Calculated properties

Formula	Space group	Case	Method	Result
CuAuS	Cmcm	at 300 K	r2SCAN	median velocity of phonons carrying heat along the worst-conducting direction 1.0 km/s; median lifetime of heat-carrying phonons along the direction of lowest thermal conductivity 19 ps
CaMn(CO$_3$)$_2$	R$\bar{3}$	at 600 K	r²SCAN+U	phononic part of the thermal conductivity 2.4 W m-1 K-1; κ$_{lat}$ without phonon-isotope scattering 2.4 W m-1 K-1; κ$_{ph}$ with boundary scattering for 100 nm grains 2.2 W m-1 K-1; thermal diffusivity α (lattice only) 0.79 mm²/s; heat capacity at constant volume (C$_v$) 3.06 MJ/(m³ K); anharmonic phonon linewidth as a percentage of phonon frequency (weighted by heat capacity) 5.7